Computed values

Calculations on Sr2Mn2OSe2F2 (space group I4/mmm) with HISS yield a softest optical mode frequency at q = 0 (negative if unstable) of 59.58 cm-1.

With HISS, we obtain for CdSnO3 (space group Cmcm) (on the lattice of SrSnO3) a softest optical mode frequency at q = 0 (negative if unstable) of -36.75 cm-1.